Computed values

| compound | space group | system | theory | remark | result |
|---|---|---|---|---|---|
| gaseous SnH2(OMe)2 | - | name: dihydridodimethoxotin | binary-encounter-Bethe (BEB) theory on Hartree-Fock orbitals with an ωB97M-V threshold | not checked against measurements | maximum total electron-impact ionization cross section 13.1 Å²; peak position of the electron-impact ionization cross section 78 eV |
| the gas-phase dissociation CF2Br2⁺ → CF2Br⁺ + Br | - | - | ωB97M-V//ωB97X-D3(BJ) | not checked against measurements | fragmentation energy at 0 K 0.39 eV |
| SiI* on TiSi2(131) (C54 phase, Si/Ti termination, cell with a < b < c) | - | - | RPBE//rev-vdW-DF2 | the same calculation in rev-vdW-DF2 missed its lab check; the surface itself rearranges; some starts fell apart, so it may be short-lived | formation energy referenced to gas-phase SiH4, HI and H2 -0.96 eV |
| W(110) (clean surface) | - | reaction SiMe2(C2H4CF3)(NMe2) → SiC6H13NF3* + CH3* (SiMe2(C2H4CF3)(NMe2) = (dimethylamino)dimethyl(3,3,3-trifluoropropyl)silane), 1.13 nm² slab cell, gas phase at 10 Pa | transition-state theory on optB88-vdW//r2SCAN+rVV10 | r2SCAN+rVV10 missed its lab check on sticking probabilities; with estimated vibrations | log10 of the net rate per site in s⁻¹ at 150 °C, ignoring competing reactions -0.2; log10 of the net rate per site in s⁻¹ at 250 °C, ignoring competing reactions -0.9; log10 of the net rate per site in s⁻¹ at 350 °C, ignoring competing reactions -1.3; log10 of the net rate per site in s⁻¹ at 450 °C, ignoring competing reactions -1.6 |
| clean Ge(001)-(2×1) | - | reaction Sn (adatom) + Ge (top layer) → Sn (top layer) + Ge (adatom) (an adatom's exchange into the top layer), cell cross-section 2.56 nm² parallel to the surface | r2SCAN+rVV10 | not checked against measurements | reaction energy ΔE 0.38 eV; ΔEr (product at best site found) 0.11 eV |
| In2O3 in the amorphous phase | - | In atom (neighbours O at 2.09, 2.15, 2.21, 2.30 and 2.49 Å; H at 1.75 Å; nearest metal In at 3.12 Å; 1.75 Å from the defect) at interstitial H (charge -1; as H on metal; nearest metals In at 1.8 Å, In at 2.3 Å, In at 2.5 Å, In at 2.5 Å and In at 3.2 Å) | DFT (r2SCAN) | such values missed their lab check, which had only other elements; a learned potential made the glass; usually not the lowest form at this charge | ¹¹⁵In NQCC (C_Q) -341 MHz; quadrupole asymmetry parameter η 0.33 |
| Ta3Sb | Pm-3n | r2SCAN structure | hybrid DFT (HSE06) | - | ρλ at constant λ 31.4 ×10⁻¹⁶ Ω m² |
| H-covered 4H-SiC(000-1) | - | reaction AlCH3(g) + H* → AlH(CH3)* (insertion in a surface bond) at a surface C atom, cell cross-section 0.98 nm² parallel to the surface | transition-state theory on r2SCAN+rVV10 | not checked against measurements | log₁₀ of the rate of crossing the barrier from the gas, per free site, in s⁻¹, at p = 1 Torr and T = 1100 °C -1.8; log₁₀ of the rate of crossing the barrier from the gas, per free site, in s⁻¹, at p = 1 Torr and T = 1350 °C -0.9; log₁₀ of the rate of crossing the barrier from the gas, per free site, in s⁻¹, at p = 1 Torr and T = 1600 °C -0.2 |
| orthorhombic Ni2Si | - | - | hybrid DFT (HSE06) | not checked against measurements | ρ₀λ product along a (constant mean free path approximation) 10.9 ×10⁻¹⁶ Ω m²; ρ₀λ product along b (constant mean free path approximation) 12.3 ×10⁻¹⁶ Ω m²; c-axis ρ₀λ figure of merit in the constant-mean-free-path approximation 12.8 ×10⁻¹⁶ Ω m²; ρλ averaged over directions at constant λ 11.9 ×10⁻¹⁶ Ω m² |
| bond-breaking step that turns adsorbed COH into adsorbed CO plus hydrogen adatom on Co/Si-terminated CoSi(100) | - | - | rev-vdW-DF2 | this method missed its lab check; the saddle has no imaginary mode on a rigid slab; the saddle is mainly another motion than the bond's breaking | barrier height from the adsorbed reactant to the transition state 0.21 eV |
| the gas-phase dissociative electron attachment e⁻ + Si2Br6 → SiBr3SiBr2⁻ + Br | - | parent molecule: hexabromodisilane | B2GP-PLYP-D3(BJ)//ωB97X-D3(BJ) | not checked against measurements | 0 K thermochemical threshold energy 0.48 eV |
| bare Ru(0001) slab | - | surface Ru atom (bonded to 9 Ru, and to O of the adsorbate; 0.1 Å above the adsorbate-free surface's top heavy atom; one of 5 alike) beside reacted O3 (split into 3 × O (on Ru)), surface coverage 0.99 nm⁻² | PBEsol ΔSCF on r2SCAN+rVV10 geometries | other products may be lower | ruthenium 3d5/2 electron binding energy below the Fermi level after calibration against a single experimental peak 279.96 eV; XPS chemical shift of Ru 3d5/2 from the substrate component -0.03 eV |
| hexagonal Ti2AlC (titanium aluminum carbide) | P6_3/mmc | interstitial B diffusion | r2SCAN+rVV10 on rescaled r2SCAN geometries | not checked against measurements | 3D migration energy barrier Em without zero-point correction 3.12 eV; ZPE-corrected 3D migration barrier (ZPE from r2SCAN) 3.14 eV |
| tetragonal intermetallic RhIn3 | P4_2/mnm | r²SCAN geometry | r2SCAN+SOC + Boltzmann transport with a constant relaxation time | the same calculation in r2SCAN missed its lab check on Hall coefficients for a constant mean free path; a component's sign depends on the scattering that is assumed | ordinary Hall effect (OHE) coefficient in a weak a-axis magnetic field at 295 K (negative for electrons) -4.27 ×10⁻¹⁰ m³/C; low-field ordinary Hall coefficient RH at 295 K for B ∥ c -21.9 ×10⁻¹⁰ m³/C; directional mean of the ordinary Hall coefficient for ωcτ ≪ 1 at 295 K (RH < 0 for electrons) -10.2 ×10⁻¹⁰ m³/C |
| gas-phase dissociation SiMe(SH) → Si(SH) + CH3 | - | - | r2SCAN-D4//ωB97X-D3(BJ) | not checked against measurements | 0 K bond dissociation energy 2.82 eV |
| wurtzite GaN with La on 16.7% of the cation sites | - | (0001) film at +2% biaxial strain, one quasi-random Ga40La8N48 cell, single domain | DFT (PBEsol) | not checked against measurements | piezoelectric constant e33 1.23 C m⁻²; piezoelectric constant e31 -0.39 C m⁻²; piezoelectric constant e15 -0.32 C m⁻²; piezoelectric modulus e31,f of a laterally clamped film -0.84 C m⁻² |